{"formula": "isolated system of one neutral beryllium atom and one neutral germanium atom", "case": "lowest state found, V(r)/(Z_1Z_2e²/4πε_0r)", "xc": "scalar-relativistic r2SCAN", "remark": "not checked against measurements", "Coulomb screening factor for atoms 0.35 Å apart": 0.140, "Coulomb screening factor for atoms 0.4 Å apart": 0.116, "Coulomb screening factor for atoms 0.45 Å apart": 0.0972, "Coulomb screening factor for atoms 0.5 Å apart": 0.0805, "Coulomb screening factor for atoms 0.6 Å apart": 0.0546, "Coulomb screening factor for atoms 0.7 Å apart": 0.0376}
{"formula": "substitution step from [B(OH)4]⁻ to [BF(OH)3]⁻ in water (HF consumed, H2O released)", "xc": "LC-ωPBE-D3(BJ)/SMD//B3LYP-D4 with no outer waters", "remark": "not checked against measurements, and ωB97M-V/SMD's mean absolute error on binding constants is 8.1 log units", "log K value for the reaction at 25 °C": 10.3}
{"formula": "gas-phase reaction [AlHMe2]2 → 2 AlHMe2", "xc": "r2SCAN-D4//PBE0-D3(BJ)", "remark": "not checked against measurements", "dissociation enthalpy at 298 K [kJ mol⁻¹]": 155.1}
{"formula": "BaTiO3 perovskite", "case": "(110) film at +2% biaxial strain, space group Cm, pseudocubic axes a ≤ b, single domain at 0 K and fixed strain", "xc": "PBEsol", "remark": "the same calculation in r2SCAN+rVV10 missed its lab check; the cell is polar, so this may be a frozen ferroelectric's response", "average static dielectric constant": 39.2, "static ε_r perpendicular to the film surface": 46.4, "static ε_r (E ∥ a)": 42.7, "static dielectric tensor component ε_bb": 42.6, "static k value in the c direction": 32.4}
{"formula": "wurtzite AlN alloyed with Mg and Mo at 12.5% and 4.17% of the cation sites, respectively", "case": "σ = 0, single SQS configuration, Al40Mg6Mo2N48", "xc": "r2SCAN", "remark": "the same calculation in r2SCAN+rVV10 missed its lab check", "piezoelectric coupling coefficient k_t^2 [%]": 9.8}
{"formula": "surface reaction RuCl4(ads) + Zn(ads) → RuCl3(ads) + ZnCl(ads) on Ru(0001)", "xc": "rev-vdW-DF2", "remark": "this method puts whole depositions too far uphill", "reaction energy with each species adsorbed separately [eV]": 0.57}
{"formula": "monoclinic hafnium oxide", "case": "substitutional rhenium on the hafnium site (Re_Hf), ground-state structure at each charge state q", "xc": "DD-r2SCAN", "remark": "the supercell may bias an open shell's anisotropy; not checked against measurements", "formation energy sensitivity to equibiaxial tensile strain in the (001) plane for the defect with charge 0, ∂E_form/∂ε [meV/%]": 70, "formation energy change per unit tensile strain under [100] uniaxial stress, defect charge 0 [meV/%]": -11}
{"formula": "clean TiN (100) facet", "case": "reaction [C6H6N]* + TiCl4 → Cl* + [C6H6N]TiCl3 at a full inhibitor layer of aniline (bound by aniline → C6H6N* + ½ H2; 4.5 per nm²), 1.78 nm² periodic slab model", "xc": "r2SCAN+rVV10", "remark": "not checked against measurements", "energy of the separated products relative to the separated reactants [eV]": 0.18}
{"formula": "bare Mo(110)", "case": "N atom (bonded to 3 Mo of the surface) of adsorbed atomic N, coverage 0.89 per nm²", "xc": "RPBE ΔSCF on r2SCAN+rVV10 geometries", "remark": "not checked against measurements", "N 1s BE shift from N with 3 bonded H neighbors in NH3 vapor (WF of the adsorbate-free surface added) [eV]": -4.62}
{"formula": "SiH4 on a-Al2O3 with 7.2 F per nm²", "case": "molecular adsorption, coverage 0.90 nm⁻²", "xc": "r2SCAN+rVV10", "remark": "one small patch, and a learned potential made the glass; the surface is metastable, as it has a lower form", "surface deformation energy [eV]": 0.10, "molecular deformation energy on adsorption [eV]": 0.05, "interaction energy (E_int) of the distorted fragments, adsorbate and surface [eV]": -0.60, "nonlocal dispersion contribution to the adsorption energy [eV]": -0.15, "ΔZPE_ads [eV]": 0.07, "highest harmonic ν̃ of the adsorbate [cm⁻¹]": 2298}
{"formula": "splitting of a free NbO(OH) molecule into neutral Nb(OH) and O fragments", "xc": "PBE0-D3(BJ)//ωB97X-D3(BJ)", "remark": "not checked against measurements", "bond dissociation energy D_0 [eV]": 7.24}
{"formula": "O vacancy in amorphous In–Ga–O with a cation ratio In:Ga of 2:1", "case": "N = 180 atoms, sample 4, E_F − E_CBM = 0, with respect to ½O2", "xc": "r2SCAN", "remark": "a learned potential made the glass; not checked against measurements", "lowest defect formation energy over all sites, charge state +2 [eV]": 1.49, "lowest defect formation energy over all sites, charge state 0 [eV]": 3.07}
{"formula": "gas-phase reaction PMe2(NHMe) → PMe2 + NHMe", "xc": "ωB97M-V//PBE0-D3(BJ)", "remark": "not checked against measurements", "bond dissociation enthalpy at 298 K [kJ mol⁻¹]": 319.7, "Gibbs free energy of reaction at 298 K and 1 bar [kJ mol⁻¹]": 266, "Gibbs free energy of reaction at 500 K and 1 bar [kJ mol⁻¹]": 230, "Gibbs free energy of reaction at 700 K and 1 bar [kJ mol⁻¹]": 195}
{"formula": "β-silicon nitride", "sg": "P63/m", "case": "substitutional sodium on the silicon site (Na_Si), direction-averaged, defect charge -3, carrier-phonon scattering not included", "xc": "HSE06 (partly with r2SCAN force constants) + T-matrix and Boltzmann transport", "remark": "the same calculation in r2SCAN missed its lab check on dopants that give free carriers; the defect's scattering is probably a little low; this method makes the pure crystal's conductivity far too high; a defect's relative effect may be much too large", "defect concentration for a 10% reduction in lattice thermal conductivity at room temperature [cm⁻³]": 2.4e+18, "defect concentration for a 50% reduction in lattice thermal conductivity at room temperature [cm⁻³]": 3.3e+19}
{"formula": "vitreous Y2Si2O7", "case": "reaction Y-O + H2O → Y-OH + H-O of one molecule with one Y-O bond, at one 2.26 Å bond picked for a low product, with the attacked Y bonded to 8 O, and the leaving O to 1 Si and 2 Y at angles of 98° and 141° to the bond", "xc": "rev-vdW-DF2 on r2SCAN+rVV10 geometries", "remark": "not checked against measurements; a learned potential made the glass; other bonds change too; the search is unsure in glasses with a metal", "reactant complex energy with respect to the isolated molecule and the empty glass [eV]": -1.52}
{"formula": "amorphous mixed oxide of indium, gallium and zinc in the atomic proportions 10:1:1", "case": "O atom (bonded to 3 In and 1 Zn; 3.37 Å from the defect) at an O vacancy (charge +2; the missing O was bonded to 3 In and 1 Zn; nearest metals In at 2.5 Å, In at 2.5 Å, In at 2.6 Å, Zn at 2.7 Å and In at 3.3 Å)", "xc": "r2SCAN", "remark": "not checked against measurements; a learned potential made the glass; without the cell's charged background, about 0.2 eV higher per unit of positive charge; with the core hole its sign may differ", "initial-state O 1s core-level binding energy shift relative to the O average in the defect-free film [eV]": -0.12, "O 1s binding energy shift without final-state effects, relative to the same atom in the absence of the defect [eV]": -0.12}
{"formula": "gas-phase abstraction Ru(PhEt)(chd) + OH → Ru(cyclo[CH2CHCHCHCHCH])(PhEt) + H2O", "case": "PhEt: ethylbenzene, chd: 1,3-cyclohexadiene", "xc": "ωB97M-V//ωB97X-D3(BJ)", "remark": "this method missed its lab check on transition metals' reaction enthalpies", "heat of reaction ΔH at 298 K [kJ mol⁻¹]": -134.9, "free enthalpy of reaction Δ_rG at 100 °C and 1 bar [kJ mol⁻¹]": -141.5, "free enthalpy of reaction Δ_rG at 200 °C and 1 bar [kJ mol⁻¹]": -143.3, "free enthalpy of reaction Δ_rG at 300 °C and 1 bar [kJ mol⁻¹]": -145.2, "free enthalpy of reaction Δ_rG at 400 °C and 1 bar [kJ mol⁻¹]": -147.1}
{"formula": "reaction Mg(OAc)2(g) + e⁻ → Mg(OAc)⁺(g) + OAc⁻(g) + e⁻", "xc": "r2SCAN-D4//ωB97X-D3(BJ)", "remark": "not checked against measurements", "thermodynamic threshold energy at 0 K [eV]": 9.09}
{"formula": "InMe3 adsorbed on chlorinated rutile TiO2(110), with 2.6 terminal Cl and 2.6 bridging Cl per nm²", "case": "molecular adsorption, coverage 0.87 nm⁻²", "xc": "HSE06-D3//r2SCAN+rVV10", "remark": "not checked against measurements; partly dissociated, with a bond stretched by over 18%; depends on the slab's thickness; at best metastable, as a reacted form is lower in r2SCAN+rVV10", "adsorption energy, negative when adsorption is favourable [eV]": -1.49}
{"formula": "Si(100)-(2×1):H with one H on each dimer atom", "case": "etch step H2O2(g) → H2O (near the surface, with no covalent bond to it) + O (on the site's own Si and its neighbour Si), with the surface's Si-Si parted (the first reaction of H2O2 near the Si-H end group's bond of (*Si)2(*SiH)SiH), in-plane supercell area: 1.18 nm2", "xc": "r2SCAN+rVV10", "O···O separation in the transition state, a bond that is broken [Å]": 1.75, "lower bound on the magnitude of the transition-state imaginary frequency [cm⁻¹]": 417}
{"formula": "P4mm PbTiO3(001) ferroelectric capacitor with RuO2-terminated SrRuO3(001) top and bottom electrodes in short circuit", "case": "single-domain PbO-terminated slab, 21 cation layers thick, cubic perovskite SrRuO3 constrained to the slab's in-plane lattice, abrupt contacts", "xc": "LDA on r2SCAN+rVV10 geometries", "remark": "the same calculation in r2SCAN+rVV10 missed its lab check; carriers spilled into the film in r2SCAN+rVV10, so barriers and fields reflect a pinned band edge, not the interface; includes any change in the interface's bonding", "Φ_n(P away from electrode) − Φ_n(P toward electrode) [eV]": 1.19}
{"formula": "amorphous SiO2", "case": "one He atom, at one cell's bottleneck, in a ring of 7 Si and 7 O atoms, centred 2.29 Å from the nearest atom of the undisturbed glass, closest contact He to O 2.38 Å", "xc": "PBE0-D3(BJ) on r2SCAN+rVV10 geometries", "remark": "not checked against measurements; a learned potential made the glass", "permeation energy barrier ΔE_perm (top of the easiest pathway through the glass, with the free gas as zero) [eV]": 0.17, "diffusion activation energy E_D (maximum along the most favourable pathway through the glass, measured from the most stable site) [eV]": 0.22}
{"formula": "hexagonal lanthanum oxide", "sg": "P-3m1", "case": "native oxygen interstitial (O_i), charge +1, spin 1/2, about Ci symmetry, nucleus: O with 1 O at 1.32 Å and 3 La at 2.55 to 2.60 Å, part of the defect and with the most spin, mean of 2 alike", "xc": "HSE06", "remark": "this charge is never the stable one", "isotropic hyperfine interaction with the oxygen-17 nucleus [MHz]": -38.1, "anisotropic ¹⁷O hyperfine coupling constant b (A∥ = a + 2b) [MHz]": -77.6, "spin density integrated over the atom's Voronoi cell [electrons]": 0.430, "s contribution to the site's PAW-sphere spin magnetisation [electrons]": 0.007, "p-projected spin magnetization within the atom's PAW sphere [electrons]": 0.365}
{"formula": "otherwise H-covered Si(001)-2×1", "case": "reaction SiCl3* + H* → SiCl2* + HCl(g) (elimination from an adsorbed fragment; the group's Cl leaves with the other site's H, and its Si atom bonds to that site) at neighbouring atoms of two dimers in one row (Ge-SiCl3 and Ge-H), 2.36 nm² cell", "xc": "rev-vdW-DF2//r2SCAN+rVV10", "remark": "not checked against measurements", "net reaction energy to the desorbed, separated products [eV]": 1.69, "E_rxn, adsorbed final state, no desorption [eV]": 1.50, "E_des of the gaseous product [eV]": 0.19}